First-principles data

B2 VRu (Pm-3m, No. 221), In_V center, 12.5% In doping / r²SCAN / average DOS within approximately ±0.4 eV of the Fermi level: 0.918 states/eV per atom / spin polarization P close to the Fermi level: 59.19 % / total spin moment ms of the cell: 5.31 μ_B / largest local spin magnetic moment μ_spin: 1.103 μ_B
YIrZn (Cmcm, No. 63), Zn_Ir (q = 0) center, cell size N_atoms = 36 / OFR2 / average DOS within approximately ±0.4 eV of the Fermi level: 0.481 states/eV per atom
α′-Ag3In (Pm-3m, No. 221), Mn_In center, substitution level 1/8 / GGA-PBEsol / average DOS within approximately ±0.4 eV of the Fermi level: 0.320 states/eV per atom / spin polarization P close to the Fermi level: -6.94 % / total spin moment ms of the cell: 4.199 μ_B / largest local spin magnetic moment μ_spin: 4.152 μ_B
Ca2AgZn3Sn4 (C222, No. 21), Pb_Sn center (site 2 of 3), substitution level 1/12 / r²SCAN+SOC / average DOS within approximately ±0.4 eV of the Fermi level: 0.234 states/eV per atom
face-centered cubic nickel, Sb_Ni center, substitution level 1/27 / HSE (remark: doubtful: the cells may be in different spin or electronic states, so their differences needn't come from the stated change) / average DOS within approximately ±0.4 eV of the Fermi level: 0.317 states/eV per atom / spin polarization P close to the Fermi level: -18.82 % / total spin moment ms of the cell: 23.25 μ_B / largest local spin magnetic moment μ_spin: 1.113 μ_B
Zr5C3N2 (R-3m, No. 166), H_i (q = 0) center, cell size N_atoms = 40 / OFR2 / average DOS within approximately ±0.4 eV of the Fermi level: 0.239 states/eV per atom
AuBe5-type UPt5, Au_Pt center (6-fold site), 20% Au doping / BEEF-vdW / average DOS within approximately ±0.4 eV of the Fermi level: 1.286 states/eV per atom / spin polarization P close to the Fermi level: 70.98 % / total spin moment ms of the cell: 1.363 μ_B / largest local spin magnetic moment μ_spin: 1.667 μ_B
Hf4Zr2S3 (P-1, No. 2) / r²SCAN+D3(BJ) / average DOS within approximately ±0.4 eV of the Fermi level: 0.313 states/eV per atom / ΔH_mix relative to Zr2S (P-3m1) and Hf2S (P-3m1): 1.983 meV per atom
ScRuGa (P-62m, No. 189), Sc_Ru (q = 0) center, cell size N_atoms = 27 / r²SCAN+SOC / average DOS within approximately ±0.4 eV of the Fermi level: 0.538 states/eV per atom
LaIr3Zn2 (P6/mmm, No. 191), V_Ir (q = 0) center, cell size N_atoms = 36 / HSE / average DOS within approximately ±0.4 eV of the Fermi level: 0.460 states/eV per atom
W2RuCuAl4 (Pmm2, No. 25), V_Cu (q = 0) center, cell size N_atoms = 32 / WC / average DOS within approximately ±0.4 eV of the Fermi level: 0.554 states/eV per atom
SnZrNb2S8 (P3m1, No. 156), Cu_Sn center, substitution level 1/4 / r²SCAN+D3(BJ) / average DOS within approximately ±0.4 eV of the Fermi level: 0.405 states/eV per atom
Hf5TiN5 (C2/m), neutral N vacancy (site 3 of 3), 33-atom cell / r²SCAN+SOC / average DOS within approximately ±0.4 eV of the Fermi level: 0.408 states/eV per atom
Pd4Cu (I4/mmm, No. 139), Ni_Cu center, substitution level 1/5 / GGA-PBEsol (remark: doubtful) / average DOS within approximately ±0.4 eV of the Fermi level: 1.470 states/eV per atom
V3Cr5 (P4/mmm) / r²SCAN+rVV10 / average DOS within approximately ±0.4 eV of the Fermi level: 0.690 states/eV per atom
TaNb4Se2S2 (C2/m, No. 12), Ta_Se (q = 0) center, cell size N_atoms = 27 / r²SCAN / average DOS within approximately ±0.4 eV of the Fermi level: 0.518 states/eV per atom